First-principles data

| compound | symmetry | method | result |
|---|---|---|---|
| szomolnokite (FeSO4·H2O) | - | r²SCAN | spin moment of Fe 3.42 μB |
| cubic BH4Rb | No. 216 | r2SCANh | computed least direct gap 7.32 eV |